We ran r2SCAN+D3(BJ)-ATM on BeCd3S4 in P-43m (under biaxial strain of +1% in the (001) plane) and found that its atomic volume is 22 A^3/atom.

We ran LDA on SbSeBr in P3m1 and found that its atomic volume is 28 A^3/atom.